Q: What does hybrid DFT (HSE06) give for RbGe3As3 (space group Pnma)?
A: The calculated minimum direct energy gap is 1.78 eV.

Q: What does DFT (r2SCAN) give for Ti4O5F (space group C2)?
A: The K_0 is 190 GPa.